{"compound": "K2Tl2SnCl6", "space_group": "C2/m", "method": "r2SCAN+rVV10", "electron mass 11° off the ab-plane normal [m_0]": 0.45, "m_e* along b [m_0]": 0.50, "electron effective mass in a direction tilted 11 degrees from the a axis [m_0]": 2.2}
{"compound": "Na2CdUCl8", "space_group": "P2/m", "method": "r2SCAN+U", "electron effective mass at 2° from [101] [m_0]": 14, "m_e* along b [m_0]": 21}
{"compound": "ordered Hg0.5Zn0.5Se", "space_group": "Pnma", "method": "r2SCAN+rVV10", "m_e* along b [m_0]": 0.11, "electron effective mass along [100] [m_0]": 0.19, "effective electron mass in the c direction [m_0]": 0.25}
{"compound": "K2InPu3O12", "space_group": "C2", "method": "r2SCAN", "electron mass 20° off the ab-plane normal [m_0]": 3.0, "m_e* along b [m_0]": 5.9, "electron effective mass in a direction tilted 20 degrees from the a axis [m_0]": 7.1}
{"compound": "RbK2UBr6", "space_group": "R3", "method": "r2SCAN+U", "effective electron mass in the c direction [m_0]": 30}
{"compound": "Na3Y2MoO6", "space_group": "C2/m", "method": "r2SCAN+U", "m_e* along b [m_0]": 0.99, "electron effective mass along [100] [m_0]": 1.0}
{"compound": "BeGa2I4", "space_group": "Cm", "method": "r2SCAN+rVV10", "m_e* along b [m_0]": 0.43, "electron effective mass along [100] [m_0]": 0.76, "electron effective mass perpendicular to the ab plane [m_0]": 1.2}
{"compound": "Zn2V2O7", "space_group": "P-1", "method": "r2SCAN", "electron effective mass in a direction tilted 29 degrees from the a axis [m_0]": 4.1, "electron effective mass along a direction 44° from [001] [m_0]": 7.0, "m_e* at 20° from the (010) plane normal [m_0]": 14}
{"compound": "Nd2NF3", "space_group": "C2/m", "method": "r2SCAN", "m_e* along b [m_0]": 1.9, "electron effective mass along a direction 5° from [001] [m_0]": 2.1, "CB effective mass m_e* at 5° from the a* direction [m_0]": 4.2}
{"compound": "W2(PO4)3", "space_group": "R-3", "method": "r2SCAN+U", "conduction-band effective mass parallel to the ab plane [m_0]": 7.2, "effective electron mass in the c direction [m_0]": 36}
{"compound": "BaCmCl5", "space_group": "C2/c", "method": "r2SCAN+rVV10", "electron effective mass at 11° from [10−1] [m_0]": 43}
{"compound": "NH4Zn(HPO4)(H2PO4)", "space_group": "P2_1/c", "method": "r2SCAN+rVV10", "electron mass 8° off the ab-plane normal [m_0]": 0.53, "electron effective mass in a direction tilted 8 degrees from the a axis [m_0]": 0.54, "m_e* along b [m_0]": 0.55}